Compound	Space group	System	Functional	Result
cubic GaAlO3	Pm-3m, #221	-	WC	density of states within about 0.2 eV of the Fermi level 0.438 states/eV per atom
hexagonal In2SeS	P-6m2, #187	at 1.5 GPa	vdW-DF-cx	calculated band gap 0.5 eV